Calculated properties

## rhombohedral Sn2PbSrO6 (space group R3, #146), +0.8% uniaxial strain along [0001]
HSE06+BSE results
binding energy of the lowest direct exciton: 0.475 eV
energy of the lowest bright exciton: 3.434 eV
refractive index at 589 nm with excitons: 2.226

## K3RbCl4 (space group Cmmm)
G0W0+BSE results
binding energy of the lowest direct exciton: 1.140 eV
energy of the lowest bright exciton: 7.288 eV
refractive index at 589 nm with excitons: 1.574